Compound & Space group & Method & Volume [Å³ per atom] \\
\hline
strontium rhodium phosphide SrRhP & P2$_{1}$3, no. 198 & DFT (r2SCAN) & 21.2 \\